DFT results

HgZn₅S₄Te₂ (R3), P_S (site 1 of 2), 1 in 8 by PBEsol -> substitution energy E_sub 1.76 eV
Ti₆Ir₇Al₁₆ (Fm3̄m), Ga_Al (13-fold site), 1 in 16 by HSE06 -> substitution energy E_sub 0.62 eV
CdZn₃Se₂Te₂ (P3m1), Al_Cd, 1 in 4 by mBEEF (remark: doubtful: it includes the strain energy of another functional's geometry) -> substitution energy E_sub 0.52 eV
ZrSnS₃Se (C2/m), In_Sn (next to 4 S and 2 Se), 1 in 4 by PET-OMAD-S+D3(BJ) (machine-learned potential) -> substitution energy E_sub 0.51 eV
BaSrMg₂Bi₄ (I4mm), Pb_Bi (site 2 of 3), 1 in 20 by r2SCAN+rVV10 (remark: doubtful) -> substitution energy E_sub 1.11 eV
In₂HfSiO₇ (Cm), Ge_In, 1 in 6 by vdW-DF3-opt2 (remark: doubtful: it includes the strain energy of another functional's geometry) -> substitution energy E_sub 1.45 eV
In₅SnSb₃Te (P1), Mg_In (site 5 of 5), 1 in 15 by PBEsol -> substitution energy E_sub -0.15 eV
RhIn5 (I4/mcm), Pb substituting for In (10-fold site), 1 in 20 by OFR2 (remark: doubtful: it includes the strain energy of another functional's geometry) -> substitution energy E_sub 0.53 eV
Co₂Al₃ (I4/mmm), Zn_Co, 1 in 10 by r²SCAN -> substitution energy E_sub 1.64 eV
BaCa₃Pd₈ (P3m1), Y_Ca (next to 4 Ca and 12 Pd), 1 in 9 by HSE06 (remark: doubtful: it includes the strain energy of another functional's geometry) -> substitution energy E_sub -0.45 eV
Ti₅As₂S (Pbam), Se_S, 1 in 4 by MACE-MPA-0 (machine-learned potential) -> substitution energy E_sub 1.20 eV
Hf₃NbMo₂N₆ (R3), W_Hf (site 3 of 3), 1 in 12 by HSE06 (remark: doubtful) -> substitution energy E_sub 2.38 eV
Heusler ScPd₂Al, Ga_Al, 1 in 8 by PET-MAD-S 1.6 (machine-learned potential) -> substitution energy E_sub 0.32 eV
Sr₂RhPtN (P4/mmm), C_N, 1 in 6 by MACE-MPA-0 (machine-learned potential) -> substitution energy E_sub 1.05 eV
Hf₂SnS₅Se (P3m1), Te_Se, 1 in 4 by mBEEF (remark: doubtful: it includes the strain energy of another functional's geometry) -> substitution energy E_sub 0.87 eV
BaMgPt₂Al (I4̄m2), Fe_Pt, 1 in 10 by r²SCAN -> substitution energy E_sub 3.17 eV
TiVO₄ (I4₁md), As_O (next to 1 Ti and 2 V), 1 in 24 by r²SCAN -> substitution energy E_sub 5.65 eV
BaCa₂LaAg₄ (R3̄m), Sr_Ba, 1 in 4 by r²SCAN -> substitution energy E_sub -0.11 eV
L12 Fe₃Ga, In_Ga, 1 in 8 by r²SCAN -> substitution energy E_sub 1.27 eV
B27 titanium monosilicide, Ag_Ti, 1 in 16 by r2SCAN+SOC (remark: doubtful: it includes the strain energy of another functional's geometry) -> substitution energy E_sub 3.53 eV
gamma-CuTi-type AgTi, potassium replacing titanium, 1 out of 16 by r²SCAN -> substitution energy E_sub 4.70 eV
Y9In3N2 (P-3m1), Fe substituting for In (site 2 of 2), 1 in 6 by HSE06 -> substitution energy E_sub 1.94 eV
TiPd (P4/mmm), In_Pd, 1 in 16 by SevenNet-0 (machine-learned potential) -> substitution energy E_sub 0.89 eV
La2STe2 (Cmc21), Sb substituting for Te (10-fold site), 1 in 12 by PBEsol -> substitution energy E_sub 1.90 eV